With HISS, we obtain for RhZn$_{2}$Ga (space group P6$_{3}$/mmc) an electronic DOS in a window of about ±0.4 eV centered on the Fermi energy of 0.371 states/eV per atom. With HSE06, we obtain for a neutral Gd vacancy defect (Vac$_{\mathrm{Gd}}$) (site 4 of 4) in Sr$_{3}$Gd$_{4}$O$_{9}$ (space group R3) (simulation box of 32 atoms) a computed largest energy gap near the Fermi level of 4.050 eV, a computed electronic gap between occupied and empty levels of 0.033 eV, a net spin magnetisation per cell of 46 μB and a largest atomic spin magnetic moment of 6.931 μB. Calculations on a 2D slab of Pb$_{2}$GeBr$_{6}$ (space group P$\bar{3}$1m) (number of layers: 4) with SG4 yield a CBM depth below vacuum of 3.86 eV. Calculations on substitutional Ge on the Ga site (Ge$_{\mathrm{Ga}}$) (next to 12 Fe and 2 Ga) in Fe$_{13}$Ga$_{3}$ (space group Amm2) (substituted fraction x = 1/6) with r²SCAN yield a lattice parameter a of 8.176 Å, a lattice parameter b of 5.718 Å, a unit-cell parameter c of 8.293 Å, a doped-site bond distance d$_{avg}$, averaged over the 14 nearest neighbours of 2.694 Å and a relative variation of the volume per atom of -0.132 %. Calculations on a (100)-oriented CaAl$_{4}$ surface (space group I4/mmm) (6.4 Å slab) with HSE06 yield a computed electronic band gap of 0.00 eV. With HSE06, we obtain for a (001) thin film of YCoAl$_{2}$ (~14 Å thick, outermost Al replaced by Ga) a workfunction of 4.15 eV. Calculations on a (11$\bar{2}$0)-oriented FePt$_{2}$ surface (space group P6$_{3}$/mmc) (8.6 Å slab) with PBEsol yield a workfunction of 5.26 eV. With r²SCAN, we obtain for ordered Hf$_{0.5}$Ti$_{0.5}$N (space group R$\bar{3}$m) a computed electronic band gap of 0.00 eV.